Calculated properties

* SrCo3Si2 (P6/mmm): r2SCAN reflectance at a wavelength of 450 nm 37 %, reflectance at a wavelength of 550 nm 50 %, reflectance at a wavelength of 633 nm 51 %, reflectance at a wavelength of 650 nm 52 %